Calculated properties

HCOO adsorbed on Br-precovered Mo(110) with 5.3 Br atoms per nm², simulation cell of 1.12 nm² in the surface plane | rev-vdW-DF2 (remark: the layer rearranges into a higher form than its reference, and a lower one may exist) | d_min(O–Mo), adsorbate O to surface Mo 2.12 angstrom | intramolecular O–C bond length of the adsorbed species 1.27 angstrom | intramolecular C–H bond length of the adsorbed species 1.10 angstrom